{"formula": "CuAsTeO6", "sg": "P-31c, #163", "xc": "r²SCAN", "vibrational free energy F_vib at T = 50 K [meV/atom]": 69, "vibrational free energy F_vib at T = 100 K [meV/atom]": 67, "vibrational free energy F_vib at T = 200 K [meV/atom]": 57, "vibrational free energy F_vib at T = 298 K [meV/atom]": 40, "vibrational free energy F_vib at T = 600 K [meV/atom]": -47, "vibrational free energy F_vib at T = 1000 K [meV/atom]": -216}